DFT results

ωB97X-D3(BJ) gives the gas-phase ligand exchange NbBr5 + Al(N(CH3)2)3 → Nb(N(CH3)2)Br4 + Al(N(CH3)2)2Br a length of the newly formed Nb–N bond in the first product of 1.88 Å, a Mayer bond order of the new Nb-N bond in the first product of 1.31, a charge on Nb in the first product from Hirshfeld population analysis of 0.67 e, a new Al–Br bond length in the second product of 2.26 Å, a Mayer bond index for the Al-Br bond formed in the second product of 1.12 and a Hirshfeld partial charge q(Al) in the second product of 0.54 e.